Calculated properties

The (311) surface of Th2HfO6 [Pbcn] was studied in DFT (r2SCAN), where its surface energy equals 1.10 J m-2. Au2CSe [P1] was studied in r²SCAN+rVV10, where its volume equals 19.6 Å3/atom. Fe2B3 [Cmcm] (temperature: 300) was studied in Boltzmann equation in r²SCAN (remark: without scattering by electrons or spins; metallic, and in good metals electrons carry most of the heat; the lattice part leaves out scattering by electrons, so may be too high), where its BTE-calculated mean phonon thermal conductivity κ_ph at room temperature using the r²SCAN functional equals 13.38 W/m·K, its minimum principal component of κ_ph(300 K) from the BTE at the r²SCAN level equals 9.22 W/m·K and its ratio of maximum to minimum directional lattice thermal conductivity at room temperature from the Boltzmann transport equation with the r2SCAN functional equals 1.99. Within PBEsol+DMFT at 600 K with a fixed double counting, paramagnetic, TiNb4Te2S6 [P6_3/mmc] (double counting: fixed, kelvin: 600) is found to have an energy gap from paramagnetic DMFT of 0.0 eV, a ratio of the DMFT effective mass to the band mass of 1.61, a linear specific-heat coefficient γ (DMFT, per f.u.) of 13.9 mJ/(mol K²), a largest long-time local moment (z component, paramagnetic DMFT) of 0.56 μB and a largest instantaneous local magnetic moment along one axis from DMFT of 1.69 μB. Within DFT (r2SCAN), Ba2Sm2MnFe3O11 [P1] is found to have a volume of 12.6 Å3/atom. Within DFT (r2SCAN), CaAgO2 [C2/m] is found to have a volume of 13.7 Å3/atom. Sn3VO5 [P1] was studied in r²SCAN+U+rVV10 (remark: the magnetic order is undecided), where its largest site-resolved magnetic moment equals 0.74 μB, its net magnetization equals 0.00 T and its magnetic energy difference ΔE = E_other − E_FM (lowest-energy other order) equals 0.0 meV per magnetic atom. Nb4Fe5Ge3 [C2/m] was studied in DFT (r2SCAN), where its net spin moment equals 0.00 μB per atom. the (100) CrGa surface [Pnma] was studied in DFT (r2SCAN), where its surface energy equals 1.14 J m-2. VN2O7 [Pbca] (no spin) was studied in r²SCAN+U+rVV10, where its E_f equals -0.95 eV atom⁻¹. Na9In6VS16 [P2] was studied in hybrid DFT (HSE06), where its computed bandgap equals 2.41 eV. Y2FeMoO6 [R3] was studied in r²SCAN+U, where its mass per unit volume equals 5.71 g/cm³ and its ΔE vs. competing phases equals 47 meV atom⁻¹.